Calculated properties

HfTa2Nb2C5 (space group P1) (P1 order) was studied in DFT-PBEsol, where its formation energy from the elements equals -0.7 eV atom⁻¹. GeSi5N8 (space group Pm) (-1.5% uniaxial strain along [010]) was studied in PET-MAD-S 1.6 (machine-learned potential) (remark: without LO-TO splitting), where its highest-frequency Γ mode without LO–TO splitting equals 1052 cm^-1. Within EAM (force field), Cu₃TaTi₂ (space group P3m1, No. 156) is found to have a volume per atom of 15 Å³/atom. Ca₆GaN₅ (space group P6₃/mcm, No. 193) was studied in PBEsol+D3, where its conduction-band effective mass equals 0.37 m_0.